Calculated properties

amorphous In-Ga oxide (In:Ga = 1:2), O atom (neighbours Ga at 2.01 Å (which has 5 O), Ga at 2.07 Å (4 O), Ga at 2.11 Å (3 O), In at 2.17 Å (6 O); 2.64 Å from the defect) at an O vacancy holding one H (charge 0; as H on metal; the missing O was bonded to 3 Ga; nearest metals Ga at 1.6 Å, Ga at 1.9 Å, Ga at 2.3 Å, In at 3.3 Å and In at 3.7 Å) / LAK on r2SCAN geometries (remark: not checked against measurements; a learned potential made the glass; it may ionize in a larger cell; this form is never the stable one in HSE06) / ¹⁷O Fermi contact term: -141 MHz / oxygen-17 principal hyperfine parameter A of smallest magnitude: -123 MHz / intermediate-magnitude ¹⁷O A-tensor principal component: -124 MHz / largest-magnitude principal value of the ¹⁷O hyperfine tensor: -176 MHz
amorphous 4:2:3 indium-gallium-zinc oxide, O atom (neighbours Zn at 2.00 Å (which has 3 O), Zn at 2.10 Å (4 O), In at 2.12 Å (3 O), In at 2.21 Å (6 O); 2.72 Å from the defect) at an O vacancy holding one H (charge 0; as H on metal; the missing O was bonded to 2 In and 2 Zn; nearest metals In at 1.9 Å, Zn at 2.2 Å, In at 2.3 Å, Zn at 2.3 Å and In at 3.3 Å) / HSE06 on r2SCAN geometries (remark: not checked against measurements; a learned potential made the glass; this form is never the stable one in HSE06) / ¹⁷O Fermi contact term: -35.0 MHz / oxygen-17 principal hyperfine parameter A of smallest magnitude: -27.1 MHz / intermediate-magnitude ¹⁷O A-tensor principal component: -27.3 MHz / largest-magnitude principal value of the ¹⁷O hyperfine tensor: -50.6 MHz